Computed values

According to a learned potential, quasi-harmonic to first order, on a structure that the potential relaxed and DFT didn't, AlMgO₄Sc in R3m, no. 160 has an average linear thermal expansion coefficient at 300 K (machine-learning potential) of 5.5 ×10⁻⁶ K⁻¹, a mean αL (ML potential, 300–1000 K) of 7.4 ×10⁻⁶ K⁻¹, a Grüneisen parameter γ at 300 K (MLIP) of 1.10, a thermal pressure coefficient αK_T at 300 K (MLIP) of 2.95 MPa/K, an αa(300 K) from a machine-learned interatomic potential of 6.2 ×10⁻⁶ K⁻¹ and a linear thermal expansion coefficient along the b axis at 300 K from a machine-learned potential of 6.2 ×10⁻⁶ K⁻¹. Measurements on AlMgO4Sc (hexagonal, R-3m) find a linear thermal expansion coefficient of 6.2 10⁻⁶/K (along a) and a linear thermal expansion coefficient of 6.2 10⁻⁶/K (in the basal plane).